First-principles data

When the band of the antisymmetric Si-O stretch of O bonded to two Si (one mode per cell) at the reacting site after the step O-H* + SiMe3(NMe2) → O-SiMe3* + HNMe2 on Si₀.₅Ge₀.₅(100) dimer row with OH on Si and H on Ge in every dimer, alternating side to side (cell covering 1.2 square nanometres) is calculated with DFT-PBEsol (remark: one random arrangement of the alloy; the product may have lower forms), the mean bond length ⟨r⟩ of the stretching bonds is 1.652 angstrom. We ran r²SCAN+rVV10 on the reaction Si-N + HCl → Si-Cl + H-N of one molecule with one Si-N bond in Si₄O₅N₂ glass (once reacted, for a typical 1.73 Å bond whose attacked Si has 2 O and 2 N neighbours and whose leaving N has 3 Si neighbours at 123° and 125° to the bond) (remark: a learned potential made the glass; the attacked bond doesn't fully break) and found that its distance between the attacked Si and the leaving N is 2.08 angstrom, its distance from the molecule-derived Cl to the attacked Si site is 2.13 angstrom, its Cl–H distance (Cl from the molecule, H the transferred atom) is 3.68 angstrom and its distance between the leaving N and the transferred H is 1.03 angstrom. When the reaction Si2Cl6* → SiCl2SiCl3* + Cl* on Ni/Si-terminated NiSi(111) precovered with 1.9 acac per nm² (1.54 nm² cell, acac: acetylacetonate) is calculated with r²SCAN+rVV10//rev-vdW-DF2 (remark: the same calculation in rev-vdW-DF2 missed its lab check on clean surfaces' barriers), the reaction barrier measured from the adsorbed reactant is 0.91 eV and the TS energy vs. gas-phase reactant is 0.23 eV. When Cr on Pb's site in galena (PbS) in Fm-3m is calculated with DFT-HSE06 (remark: spin-orbit coupling matters here, and is left out; less sure for a partly filled d or f shell; this method missed its lab check), the charge-state transition level (0/+) referenced to the VBM is 0.28 eV and the charge-state transition level (0/+) under the CBM is 0.53 eV.